DFT results

Ag₂ZnCd (I-4m2) by MACE-MPA-0 (machine-learned potential) -> formation energy -0.04 eV atom⁻¹
KGaGeSeS3 (P1) by PET-OMAD-S+D3(BJ) (machine-learned potential) -> K0 24 GPa